{"formula": "BaLaCuS2Se", "sg": "Cmcm, orthorhombic", "case": "biaxially strained by +1.5% in the (100) plane", "xc": "SevenNet-l3i5 (machine-learned potential)", "volume [Å³ per atom]": 27.5}
{"formula": "Ta4VFe5", "sg": "P4/mmm, tetragonal", "xc": "DFT (PBEsol)", "volume [Å³ per atom]": 13.4}